an isolated pair of neutral Be and Nb atoms, lowest electronic state found, relative to the separate atoms / scalar-relativistic PBE0 (remark: not checked against measurements) / pair potential V(r) at r = 0.35 Å 1007.9 eV / pair potential V(r) at r = 0.4 Å 714.9 eV / pair potential V(r) at r = 0.45 Å 517.6 eV / pair potential V(r) at r = 0.5 Å 383.0 eV / pair potential V(r) at r = 0.6 Å 222.6 eV / pair potential V(r) at r = 0.7 Å 136.4 eV
an isolated pair of neutral Zr and Xe atoms, lowest electronic state found, relative to the separate atoms / scalar-relativistic ωB97M-V (remark: not checked against measurements) / pair potential V(r) at r = 0.35 Å 8383.7 eV / pair potential V(r) at r = 0.4 Å 5753.6 eV / pair potential V(r) at r = 0.45 Å 4131.0 eV / pair potential V(r) at r = 0.5 Å 3076.9 eV / pair potential V(r) at r = 0.6 Å 1781.8 eV / pair potential V(r) at r = 0.7 Å 1045.2 eV